First-principles data

Task: estimate the r2SCAN meta-GGA result for fluorite-type AuIn₂ (+0.8% uniaxial strain along [111]).
Answer: D(E) averaged from about 0.2 eV below to about 0.2 eV above EF 0.332 states/eV per atom, Fermi-surface average of vF 12.06 10⁵ m/s, ΔE vs. the undeformed cell 0.065 meV atom⁻¹ and uniaxial normal stress (compression negative) 0.281 GPa